DFT results

At the r2SCAN on HSE06 geometries level, a vacancy of O in bixbyite In2O3 in Ia-3 (charge +1, spin 1/2, about C1 symmetry, nucleus: In with 6 O at 2.12 to 2.23 Å, 6.75 Å from the atom with the most spin) (remark: probably depends on the cell's size; the isotropic part lacks core polarization) shows an isotropic ¹¹⁵In hyperfine coupling a of 159 MHz and an axial ¹¹⁵In hyperfine coupling b (A∥ = a + 2b) of 0.99 MHz.
According to DD-PBE0 on r2SCAN geometries, Ga interstitial in amorphous SiBCN with an H content of 8% (lowest-energy site per supercell, averaged over supercells) (remark: not checked against measurements; the glass is a bond-switching model; the guest binds to a flaw of the glass in some cells; a charge between them is left out, as it didn't stay on the guest) has a transition level above valence band (+3/+1) of 1.07 eV.
At the HSE06 ΔSCF on r2SCAN geometries level, ruthenium in an interstitial position in sapphire (Al$_2$O$_3$) (charge +2, atom: Al with 6 O at 1.81 to 2.07 Å and 1 Ru at 2.27 Å, 2.3 Å from the defect) (remark: such values missed their lab check, which had only other elements) shows a core-level Al 2p binding-energy shift (relative to the perfect crystal) of 0.91 eV.
According to HSE06, magnesium in an interstitial position in rhombohedral LiNbO$_3$ in R3c (remark: a lower state may be missing; the guest may have taken a host atom's site; this method missed its lab check on levels) has a zero phonon line (hole capture at charge +1) of 4.60 eV, a relaxation energy (hole capture at charge +1) of 0.81 eV, a mean phonon energy (hole capture at charge +1) of 84 meV, a lower bound on the Huang Rhys factor (hole capture at charge +1) of 9.6, a classical barrier to nonradiative capture (hole capture at charge +1) of 4.42 eV and an emission peak if radiative (hole capture at charge +1) of 3.79 eV.
At the r2SCAN on HSE06 geometries level, a magnesium substitutional on hafnium paired with hydrogen in an interstitial position in m-HfO$_2$ (charge 0, spin 1/2, about C1 symmetry, nucleus: O with 2 Hf at 2.06 to 2.10 Å and 1 O at 2.34 Å, with the most spin) (remark: this charge is never the stable one) shows a quadrupole coupling eQVzz/h of ¹⁷O of -11.0 MHz and a net spin on the atom (in its Voronoi cell) of 0.636 electrons.
At the DD-RSH-CAM level, an aluminum substitutional on barium in tetragonal BaTiO$_3$ (remark: the perfect host is probably unstable at 0 K; a further charge may be stable; this method missed its lab check) shows a highest stable charge of 1 e and a lowest stable charge of 0.00 e.
According to PBE0-D3(BJ) on r2SCAN+rVV10 geometries, one H2O molecule in a-Sc$_2$O$_3$ (most stable site in a single supercell, center 2.3 Å from the nearest unperturbed host atom, shortest guest–host distance d(H–O) = 1.46 Å) (remark: not checked against measurements; a learned potential made the glass; for the intact gas, which may also react with the glass) has a solution energy (from the free gas, negative if bound) of -0.70 eV.
At the ωB97M(2)//PBE0-D3(BJ) level, the gas-phase reaction TiCp2Me2 + HF → TiCp2MeF + CH4 (remark: not checked against measurements; the barrier from the reactants' complex may be much higher) shows an activation enthalpy at 298 K (one step, from separated reactants) of 27.3 kJ/mol.